Calculated properties

Q: What does rev-vdW-DF2//r²SCAN+rVV10 give for the reaction O-Zr(NEtMe)3* → O-Zr(NEtMe)(NMeCHMe)* + HNEtMe (hydrogen transfer between ligands; following O-H* + Zr(NEtMe)4 → O-Zr(NEtMe)3* + HNEtMe; the grafted Zr is bonded to one O and one OH of the surface) on α-cristobalite SiO2(101) slab with 4.9 single Si–OH groups per square nanometer of surface (1.63 nm² cell) (remark: not checked against measurements)?
A: The activation energy is 1.26 eV.

Task: estimate the B3LYP-D4/C-PCM with no outer waters result for [Te(C3H3O4)(OH)3] in aqueous solution (seesaw, singlet, ligand bound by 1 carboxyl O, protonated at carboxyl O; ligand, in any protonation state: malonate).
Answer: highest normal-mode frequency (harmonic) 3718 cm-1